DFT results

formula & symmetry & case & theory & remark & result \\
\hline
4H-SiC & P63mc & Sc on Si's site next to interstitial O, 4H polytype, charge +1, spin 1, on the quasi-cubic site of Si, about C1 symmetry, nucleus: C with 3 Si at 1.85 to 1.88 Å and 1 Sc at 2.13 Å, 3.68 Å from the atom with the most spin & DD-PBE0 on HSE06 geometries & the ground state is unsure & isotropic ¹³C hyperfine coupling constant 20.7 MHz; dipolar part of the ¹³C hyperfine interaction, (A∥ − A$_{iso}$)/2 21.0 MHz; local spin population from Voronoi analysis 0.431 electrons \\
orthorhombic (Pca2_1) Hf$_{0.5}$Zr$_{0.5}$O$_2$(001) ferroelectric capacitor with Mo(110) electrodes at zero bias & - & 8 cation layers, ordered cation arrangement, mismatch taken up by straining the bcc Mo, abrupt interfaces, no domain walls, P = 0 taken at cubic fluorite & LDA on r2SCAN+rVV10 geometries & not checked against measurements & out-of-plane E-field in the film (negative if depolarizing) -0.4 MV/cm \\
AlN & P6$_3$mc & P_N at an (a+c)-type threading mixed dislocation, Burgers vector b = 1/3⟨11-23⟩, ξ ∥ [0001], glide plane (1$\bar{1}$00), most stable core structure found, defect spacing of 10.0 Å along the dislocation line & HSE06 on r2SCAN geometries & not checked against measurements & thermodynamically stable defect charge state at the core, midgap Fermi level 0.00 e; stable q (bulk site, E$_F$ − E$_V$ = E$_g$/2) 0.00 e; Fermi level above the bulk VBM at which the defect at the core changes between charge states +2 and 0 2.55 eV; Fermi level above the bulk VBM at which the defect at the core changes between charge states 0 and -1 3.21 eV; Fermi level above the bulk VBM at which the defect at the core changes between charge states -1 and -2 3.42 eV; charge transition level ε(+2/+1) in the bulk, relative to the VBM 0.08 eV \\
monoclinic Ga$_2$O$_3$ & - & point defect $\mathrm{Ni_{i}}$, q = +2, S = 2/2, n$_{def}$ = 1×10²⁰ cm⁻³, without phonon–carrier scattering, orientational average & HSE06 (partly with r2SCAN force constants) + T-matrix and Boltzmann transport & the same calculation in r2SCAN missed its lab check on dopants that give free carriers; the defect's scattering is probably a little low; leaves out scattering by the defect's spin or reorientation & lattice thermal conductivity (T = 300 K, boundary mean free path Λ$_b$ = 20 nm) 4.48 W m-1 K-1; lattice thermal conductivity (T = 300 K, boundary mean free path Λ$_b$ = 100 nm) 6.72 W m-1 K-1; lattice thermal conductivity (T = 300 K, boundary mean free path Λ$_b$ = 1000 nm) 10.0 W m-1 K-1 \\
monoclinic HfO$_2$ & P2$_1$/c & $\mathrm{Y_{Hf}}$-$\mathrm{Nb_{Hf}}$ associate, lowest-energy configuration for each charge state & DD-r2SCAN & not checked against measurements & charge-state transition level (0/+) referenced to the VBM 0.77 eV; pressure derivative of the (+1/0) level position above the valence-band maximum 2 meV/GPa; ∂(E$_{CBM}$ − ε(+1/0))/∂P 6 meV/GPa \\
reaction Ga(OH)$_2$(H$_2$O)-OGa(OH)$_2$(H$_2$O) + HO$_2$⁻ (aq, Ga-O cleavage, anion O-O bond kept, Ga$_2$O$_3$ cluster model) & - & with 3 extra explicit water molecules and 1 M etchant, route where the new group first attaches to the metal & PBE0-D3(BJ)/SMD//B3LYP-D4 & this method missed its lab check; the metal has fewer neighbors than in many solids, so may react far more easily than its film; the metal may hold too few waters; ωB97M-V's barriers on metals are below measured ones; forms with a further bridge, which can be much lower, were left out & log10 of the Eyring rate constant per bond (s⁻¹) at 25 °C and 1 M etchant 4.8 \\
H loss from SiH$_3$N(CH$_3$)$_2$* to give SiH$_2$N(CH$_3$)$_2$* and H* on the Si-terminated (110) facet of Mo$_3$Si already carrying 16.3 O adatoms per nm² & - & cell cross-section 1.35 nm^2 & optB88-vdW//rev-vdW-DF2 & the same calculation in rev-vdW-DF2 missed its lab check on clean surfaces' barriers; the surface itself rearranges; counts from the reactant's rearranged layer; the top may be too high, as its layer is in a higher form than the reactant's; the search may have missed a lower arrangement of the layer; may include a further rebuilding of the surface; any barrier to entering the layer is left out & apparent activation energy relative to the gas-phase reactant -1.29 eV \\
perovskite-type BaTiO$_3$ with 2 N and 1 vacancy, both on the O sublattice, per 8 formula units & - & minimum-energy configuration among those sampled, fully optimized, P1 symmetry, a ≤ b ≤ c in pseudocubic notation, monodomain, clamped-cell response at 0 K & r2SCAN+rVV10 with PBEsol's Born charges and ε∞ & this method missed its lab check; seems to include a switch that may be irreversible; the cell is polar, so this may be a frozen ferroelectric's response & ΔD/(ε$_0$ ΔE) along a between E = ±1 MV/cm 150; induced polarization along the a axis at 1 MV/cm for the stiffer field polarity 9.33 μC cm⁻²; energy-storage density W at E = 1 MV/cm (E ∥ a, stiffer sense) 3.86 J/cm³; induced polarization along the a axis at 1 MV/cm for the softer field polarity 17.02 μC cm⁻²; energy storage density at 1 MV/cm along the a axis, in the softer sense 4.13 J/cm³ \\
cluster of 6 rhodium atoms on the (101) face of α-cristobalite SiO$_2$ bearing 4.9 NH$_2$ groups per square nanometer & - & lowest-energy structure found, unreacted with the surface & DFT (PBEsol) & the same calculation in r2SCAN+rVV10 missed its lab check; may include a change of the surface itself; rests on an intact structure that is metastable against reacting with the surface; the program warned about an electronic state; the surface is metastable, as it has a lower form & energy cost of dividing into two surface-bound clusters with 3 and 3 atoms 3.04 eV \\
zinc-blende GaP & F-43m & interstitial Ar & r2SCAN with HSE06 band edges & the carriers may be the host's own; a lower state may be missing & charge-state transition level (0/2+) referenced to the VBM 0.67 eV; charge-state transition level (0/2+) under the CBM 1.59 eV \\
orthorhombic (Pca2_1) ZrO$_2$(111) ferroelectric capacitor with Re(0001) electrodes at zero bias & - & 6 cation layers thick, hcp Re strained to match the film, abrupt interfaces, single domain, polarization relative to cubic fluorite & TASK on r2SCAN+rVV10 geometries & not checked against measurements & out-of-plane E-field in the film (negative if depolarizing) -1.7 MV/cm \\
single Br atom on free-standing monolayer 1H-MoS$_2$ with two S vacancies, one per face, as close together as possible & - & at the penetration transition state & r2SCAN+rVV10 & bonds of the sheet break open; new bonds form within the sheet; within the noise & partial-Hessian harmonic wavenumber of the guest, 3rd highest mode, imaginary reported as negative -40 cm⁻¹ \\
the second transition state in the aqueous cleavage of the Si-N bond of Si(NHSiH3)(OH)2-NHSiH3 (a cluster model of silicon nitride) by H3PO4 with H3O⁺ & - & 3 further explicit waters, etchant at 1 mol/L, its parts already together, associative path; at this point: Si-N breaks & ωB97M-V/SMD//B3LYP-D4 & - & WBI of the Si–N bond to the leaving group 0.17; IAO-derived charge of the silicon center 1.86 e; charge of the departing N atom in the intrinsic atomic orbital basis -0.99 e \\
orthorhombic (Pca2_1) Hf$_{0.5}$Zr$_{0.5}$O$_2$(001) ferroelectric capacitor with W(110) electrodes at zero bias & - & 8 cation planes thick, ordered alloy, bcc W strained to fit the film, single domain, polarization counted from cubic fluorite, with Ge in place of all the outermost cations at its top interface, at the top electrode & PBEsol on r2SCAN+rVV10 geometries & the same calculation in r2SCAN+rVV10 missed its lab check; an interface reacted; includes any change in the interface's bonding & change in electron Schottky barrier height on polarization reversal (P away from minus toward the electrode) 1.20 eV \\
amorphous indium gallium zinc oxide with an atomic ratio of In:Ga:Zn = 5:1:3 & - & O atom (bonded to 1 In and 2 Ga; 3.53 Å from the defect) at interstitial H (charge +1; as a hydroxyl; nearest metals In at 2.6 Å, In at 2.6 Å, In at 2.7 Å, In at 2.7 Å and In at 2.8 Å) & DFT (r2SCAN) & not checked against measurements; a learned potential made the glass; without the cell's charged background, about 0.2 eV higher per unit of positive charge; with the core hole its sign may differ & initial-state O 1s core-level shift (CLS) from the mean O binding energy in the defect-free film -0.33 eV; initial-state O 1s core-level binding energy shift relative to the same atom in the defect-free structure -0.07 eV \\
single quintuple layer of Ga$_2$SeTe$_2$ in the α-In$_2$Se$_3$ type with Te-Ga-Se-Ga-Te atomic sheets from the bottom & - & relaxed from a polar starting structure with the fourfold-coordinated metal at the bottom and the sixfold-coordinated one on top & r2SCAN+rVV10 & not checked against measurements; the polar form has no barrier to reversal; another form is lower than the polar one & Ga–Se distance, CN(Ga) = 4 2.33 angstrom; Ga–Te distance, CN(Ga) = 4 2.65 angstrom; Ga–Te distance, CN(Ga) = 6 2.71 angstrom; Ga–Se distance, CN(Ga) = 6 2.80 angstrom \\